Calculated properties

G0W0@ωB97X-D3(BJ)//ωB97X-D3(BJ) predicts that gaseous In(C5Me5) (name: (pentamethylcyclopentadienyl)indium) (remark: not checked against measurements) has a binding energy of occupied level 8 (counted from the highest, with levels of like energy grouped) of 14.4 eV, a binding energy of occupied level 9 (counted from the highest, with levels of like energy grouped) of 14.5 eV, a binding energy of occupied level 10 (counted from the highest, with levels of like energy grouped) of 15.1 eV, a binding energy of occupied level 11 (counted from the highest, with levels of like energy grouped) of 15.1 eV, a binding energy of occupied level 12 (counted from the highest, with levels of like energy grouped) of 16.6 eV and a binding energy of occupied level 13 (counted from the highest, with levels of like energy grouped) of 19.6 eV. G0W0@ωB97X-D3(BJ)//ωB97X-D3(BJ) gives gaseous GaCl3(PMe3) (name: trichloro(trimethylphosphine)gallium) (remark: not checked against measurements) a binding energy of occupied level 8 (counted from the highest, with levels of like energy grouped) of 15.0 eV, a binding energy of occupied level 9 (counted from the highest, with levels of like energy grouped) of 15.0 eV, a binding energy of occupied level 10 (counted from the highest, with levels of like energy grouped) of 15.5 eV, a binding energy of occupied level 11 (counted from the highest, with levels of like energy grouped) of 16.2 eV, a binding energy of occupied level 12 (counted from the highest, with levels of like energy grouped) of 16.7 eV and a binding energy of occupied level 13 (counted from the highest, with levels of like energy grouped) of 19.3 eV.